DFT results

## BiCaFS2 in P4/nmm
HSE06+D3 results
cell volume per atom: 20.6 Å³ per atom

## LaN2Zr in R-3m
r2SCAN+rVV10 results
ΔHf: -1.84 eV per atom

## Pd2SiTm in Pnma, (101) facet
r²SCAN results
γ_surf: 1.51 J/m²

## nordenskiöldine (B2CaO6Sn), (10-17) facet
r²SCAN results
γ_surf: 1.04 J/m²

## AgZnInSe3 in C2221, (130) surface
r2SCAN+rVV10 results
γ_surf: 0.47 J/m²

## Li24Nb7O32V in R3m
r²SCAN results
cell volume per atom: 9.1 Å³ per atom

## C3NbTi2 in Pnma, (010) facet
r²SCAN results
remark: on (010), O next to Ti, H to C
H2O dissociated-state energy with the fragments next to each other (r2SCAN meta-GGA): -0.50 eV

## TiV2N in P4/nmm
r²SCAN results
shear modulus: 94 GPa
modulus of elasticity in tension: 245 GPa

## InNi4 in I4/m, (231) facet
r²SCAN results
γ_surf: 1.69 J/m²

## Sr8V6O19 in C2/m, neutral O vacancy
r²SCAN results
vacancy-induced Δμ_tot: -2 μ_B

## TlCu4Se3 in P4/mmm
r2SCAN+rVV10 results
total magnetic moment per atom: 0.00 μB per atom

## MoSi2-type Ni2Ta, (103) facet
RPBE results
energy of oxygen adsorption with the revised Perdew–Burke–Ernzerhof (RPBE) functional: -2.42 eV